Simulation summary

crystal  symmetry  case  theory  remark  result
Li2BiVO6  P4/m  -  LDA  doubtful  density of electronic states g(E) within roughly 0.2 eV on either side of the Fermi level 0.096 states/eV per atom
TiIrO4  Cmmm  +1% uniaxial strain along [001]  PBEsol  -  density of electronic states g(E) within roughly 0.2 eV on either side of the Fermi level 0.371 states/eV per atom; strain energy 1.330 meV atom⁻¹; uniaxial stress (tension positive) 4.010 GPa
ZrNbSiGe  Pmmm  -  PW91  -  density of electronic states g(E) within roughly 0.2 eV on either side of the Fermi level 0.490 states/eV per atom
Ba2TiRuO6  P4/mmm  under biaxial strain of -3% in the (001) plane  r2SCAN  -  density of electronic states g(E) within roughly 0.2 eV on either side of the Fermi level 0.161 states/eV per atom; near-EF spin polarization -11.44 %; highest spin magnetic moment among all atomic sites 1.251 μB